{"compound": "oxidative addition Pt(CH3)2(CO)(g) + H2(g) → PtH2(CH3)2(CO)(g)", "method": "ωB97X-D3(BJ)", "remark": "a species has a lower, rearranged form; a species is a high-lying triplet, not what would really form", "H···H separation in the product (cleaved bond) [Å]": 2.08, "product Mayer bond order (MBO) for the broken H–H bond": 0.04, "Pt-H distance (shorter new bond in the product) [Å]": 1.57, "Pt-H Mayer bond order (shorter new bond in the product)": 0.82, "Pt-H distance (longer new bond in the product) [Å]": 1.62, "Pt-H Mayer bond order (longer new bond in the product)": 0.84}
{"compound": "activated complex in the gas-phase protolytic reaction between SiHCl3 and (CH3)2NNH2 that yields SiCl3NHN(CH3)2 and H2", "system": "singlet path", "method": "ωB97X-D3(BJ)", "incipient H–H bond length [Å]": 1.06, "Mayer bond index of the incipient H–H bond": 0.42}
{"compound": "oxidative addition RuCl2(CO)2(g) + H2(g) → RuH2Cl2(CO)2(g)", "method": "ωB97X-D3(BJ)", "remark": "a species has a lower, rearranged form", "H···H separation in the product (cleaved bond) [Å]": 1.36, "product Mayer bond order (MBO) for the broken H–H bond": 0.12, "distance between the newly bonded Ru and H atoms in the product [Å]": 1.54, "Mayer bond order of the new Ru-H bond in the product": 0.84, "Ru Hirshfeld charge (product) [e]": 0.35}
{"compound": "saddle point for the gas-phase MoO2Cl2 + H2 → MoH(O)(OH)Cl2 addition", "system": "singlet path", "method": "ωB97X-D3(BJ)", "length of the H-H bond being cleaved [Å]": 1.10, "MBO(H–H) for the bond being broken": 0.32, "forming Mo–H bond length [Å]": 1.83, "Mayer bond index for the forming Mo-H bond": 0.61, "forming H–O bond length [Å]": 1.23, "Mayer bond index for the forming H-O bond": 0.41}
{"compound": "activated complex in the gas-phase protolytic reaction between SiHCl3 and HCl that yields SiCl4 and H2", "system": "singlet path", "method": "ωB97X-D3(BJ)", "incipient H–H bond length [Å]": 0.94, "Mayer bond index of the incipient H–H bond": 0.41}
{"compound": "transition state of the gas-phase protolysis WH2Cp2 + HCOOH → WH(HCOO)Cp2 + H2", "system": "singlet path", "method": "ωB97X-D3(BJ)", "incipient H–H bond length [Å]": 0.78, "Mayer bond index of the incipient H–H bond": 0.81}
{"compound": "initial complex formed between SiH2Cl2 and (CH3)2NNH2 in the gas phase before protolytic cleavage to SiHCl2NHN(CH3)2 and H2", "system": "singlet", "method": "ωB97X-D3(BJ)", "H–H distance (bond formed in the reaction) [Å]": 2.12, "bond order (Mayer) of the H-H bond created by the reaction": 0.00}
{"compound": "the transition state of the gas-phase silylation SiHCl3 + SiH4 → SiH3SiCl3 + H2", "system": "singlet path", "method": "ωB97X-D3(BJ)", "incipient H–H bond length [Å]": 1.16, "Mayer bond index of the incipient H–H bond": 0.26}
{"compound": "transition state of the gas-phase oxidative addition Ru(cod)(CO)2 + H2 → RuH2(cod)(CO)2", "system": "singlet path, step 2 of 2; cod: 1,5-cyclooctadiene", "method": "ωB97X-D3(BJ)", "scissile H–H bond distance [Å]": 1.05, "Mayer BO for the H-H bond that undergoes cleavage": 0.40, "r_Ru–H (bond formed during the reaction) [Å]": 1.67}
{"compound": "gas-phase abstraction from Si2H6 by atomic hydrogen to form SiH3SiH2 and H2", "method": "ωB97X-D3(BJ)", "length of the new H-H bond in the second product [Å]": 0.76, "Mayer bond index for the second product's new H-H bond": 1.00}
{"compound": "gas-phase oxidative addition Ir(MeCp) + H2 → IrH2(MeCp)", "method": "ωB97X-D3(BJ)", "H···H separation in the product (cleaved bond) [Å]": 2.10, "product Mayer bond order (MBO) for the broken H–H bond": 0.00, "distance between the newly bonded Ir and H atoms in the product [Å]": 1.61, "Mayer bond order of the new Ir-H bond in the product": 0.93, "Ir Hirshfeld charge (product) [e]": 0.06}
{"compound": "TS(RuCl4 + H2 → RuH2Cl4, gas-phase oxidative addition)", "system": "singlet path", "method": "ωB97X-D3(BJ)", "remark": "spin-contaminated", "length of the H-H bond being cleaved [Å]": 0.91, "MBO(H–H) for the bond being broken": 0.48, "Ru-H distance (shorter forming bond) [Å]": 1.65, "Ru-H Mayer bond order (shorter forming bond)": 0.49, "Ru-H distance (longer forming bond) [Å]": 1.66, "Ru-H Mayer bond order (longer forming bond)": 0.41}
{"compound": "gas-phase oxidative addition Ru(Me-amd)2(CO) + H2 → RuH2(Me-amd)2(CO)", "system": "Me-amd: N,N'-dimethylacetamidinate", "method": "ωB97X-D3(BJ)", "remark": "a species has a lower, rearranged form", "H···H separation in the product (cleaved bond) [Å]": 2.77, "product Mayer bond order (MBO) for the broken H–H bond": 0.00, "distance between the newly bonded Ru and H atoms in the product [Å]": 1.60, "Ru Hirshfeld charge (product) [e]": 0.42}